amorphous SiO2 dried to 1.4 free OH per nm², with strained Si atoms exposed, (1-ethyl-1,4-cyclohexadiene)(ethylbenzene)ruthenium adsorbed, 1.45 nm² cell | optB88-vdW//r²SCAN+rVV10 (remark: not checked against measurements; a lower, reacted state exists; one patch of a glass that a learned potential made; the slab has a lower form) | molecular adsorption energy (negative if bound): -1.23 eV
pristine (100) surface of TiN, reaction MoCl5 → MoCl4* + Cl* at a full inhibitor layer of pentanenitrile (bound by BuCN → C5H8N* + ½ H2; 2.8 per nm²), less one molecule per cell,, 1.78 nm² cell, gas at 10 Pa | transition-state theory on r²SCAN+rVV10 (remark: not checked against measurements; an unconfirmed saddle; its electronic state is in doubt; the product can fall back, so it assumes a further step that takes 1 s; with estimated vibrations) | log10 of the net rate per site in s⁻¹, ignoring competing reactions (250 °C): 1.2 | log10 of the net rate per site in s⁻¹, ignoring competing reactions (400 °C): 1.0 | log10 of the net rate per site in s⁻¹, ignoring competing reactions (550 °C): 1.0
bare copper(111), RuO4 adsorbed on a full inhibitor layer of isopropanol (bound by iPrOH → C3H7O* + ½ H2; 3.4 per nm²), less one molecule per cell,, 1.48 nm² cell, gas at 10 Pa | transition-state theory on optB88-vdW//r²SCAN+rVV10 (remark: not checked against measurements; the inhibitors move aside, over an unknown barrier; with estimated vibrations) | log10 of the equilibrium fractional coverage by the intact molecule, ignoring reactions (250 °C): 0.0
bare tungsten(110), reaction [C4H9S]* + Si2Cl6 → Cl* + [C4H9S]Si(SiCl3)Cl2 at a full inhibitor layer of butanethiol (bound by BuSH → C4H9S* + ½ H2; 6.1 per nm²), less one molecule per cell,, 1.48 nm² cell | rev-vdW-DF2//r²SCAN+rVV10 (remark: not checked against measurements; the reference layer relaxed to a lower form) | reaction energy (from the separated reactants to the separated products): 0.69 eV
a-HfO2 slab with 6.7 surface OH per nm², reaction O-H* + HfCl4 → O-HfCl3* + HCl at a full inhibitor layer of aniline (bound by aniline + OH* → C6H6N* + H2O; 4.2 per nm²), less one molecule per cell,, 1.19 nm² cell, gas at 10 Pa | transition-state theory on ωB97M-V//r²SCAN+rVV10 (remark: not checked against measurements; from a constrained structure, not a true saddle; one patch of a glass that a learned potential made; the top may be a constrained point on the way into the layer; with estimated vibrations) | log10 of the reaction probability per collision (250 °C): -0.1
bare Ru(0001), reaction C5H7N2* + H2 → IMe + H* at a full inhibitor layer of 1,3-dimethylimidazol-2-ylidene (bound by IMe → C5H7N2* + ½ H2; 3.8 per nm²), 1.57 nm² cell, gas at 10 Pa | transition-state theory on rev-vdW-DF2//r²SCAN+rVV10 (remark: r2SCAN+rVV10 missed its lab check on layers' densities and losses; a barrierless path may exist; the saddle may be that of another motion) | Arrhenius activation energy of the reaction from the adsorbed state (250 °C): 0.51 eV | log10 of the rate constant of the reaction from the adsorbed state in s⁻¹ (250 °C): 5.2 | log10 of the reverse rate constant in s⁻¹ (250 °C): 7.4 | log10 of the reaction probability per collision (250 °C): -9.2